{"formula": "bare Si(100) slab with p(2×2) dimer buckling", "case": "surface Si atom (bonded to 3 Si, and to Br of the adsorbate; 0.3 Å below the adsorbate-free surface's top heavy atom) beside reacted HBr (split into Br (on Si) and H (on Si)), adsorbate coverage of 0.85 per nm²", "xc": "HSE06 ΔSCF on r2SCAN+rVV10 geometries", "remark": "its lab check passed, but had no case like this; other products may be lower", "core-level Si 2p3/2 binding energy (from the vacuum level of the adsorbate-free surface, calibrated to one measured line) [eV]": 105.03, "core-level Si 2p3/2 binding-energy shift (relative to the substrate's own line) [eV]": 0.74}